Simulation summary

Crystal	Symmetry	Functional	Remark	Result	experiment
ScIr3B4	P63/m	r2SCAN	-	rigidity modulus 115 GPa; E 302 GPa	-
Hf₂LaRbO₆	No. 38	HSEsol	-	calculated lowest direct bandgap 5.19 eV; ρ 8.19 g/cm^3	-
K₆C₂O₈	No. 1	r2SCAN	-	formation enthalpy -1.70 eV per atom	-
ordered Hf₀.₅Zr₀.₅C	No. 123	r2SCAN	-	cell volume per atom 12.8 Å^3/atom	-
(C₄H₈S₂)(Br₂)	No. 12	DD-r2SCANH with spin-orbit coupling	-	DD-r²SCANH Eg(min. direct) − Eg(fundamental) 0.06 eV	-
rhombohedral cesium lead fluoride	-	r2SCAN	-	calculated lowest direct bandgap 4.11 eV	-
Pt₃Ta₂Hf₃	No. 193	PBE	-	ρ 16.35 g/cm^3; E_compound − E_competing phases 72 meV per atom; atomization energy per atom 7.28 eV per atom; N(EF) 0.83 per eV per atom	-
ReIrGa2Al2	F222	HSE06	-	calculated band gap 1.32 eV	-
NiMnSb	No. 166	r2SCAN	-	calculated band gap 0.00 eV	NiMnSb (C1_b half-Heusler, F-43m): band gap 0 eV (metallic, no gap)
V₂Rb₃Cl₇	No. 65	r2SCAN+rVV10	-	largest atom-resolved magnetic moment 2.32 μB; saturation magnetic polarisation Js 0.00 T; energy of the lowest non-ferromagnetic order relative to the ferromagnetic state -219 meV per magnetic atom	-
TcIrFe₂O₈	No. 2	r2SCAN	-	formation enthalpy -1.39 eV per atom	-
Nd2CoCrO6	P21/c	r2SCAN	-	formation enthalpy -2.83 eV per atom	-
half-Heusler FeTiSb	-	PBE	-	ρ 7.06 g/cm^3; E_compound − E_competing phases -16 meV per atom; atomization energy per atom 4.66 eV per atom; N(EF) 0.83 per eV per atom	-
Ti4Ga3	P6/mmm	the RPA on formation and cohesion (on PBEsol's orbitals)	from hcp Ti	formation energy from exact exchange plus RPA correlation (EXX+RPA) -0.46 eV per atom	-
CuPaO4	P4/nmm	r2SCAN+rVV10	-	formation enthalpy -2.37 eV per atom	-
Ni₂KF₇	No. 74	r2SCAN+U	-	largest atom-resolved magnetic moment 1.65 μB; saturation magnetic polarisation Js 0.17 T; energy of the lowest non-ferromagnetic order relative to the ferromagnetic state 9 meV per magnetic atom	-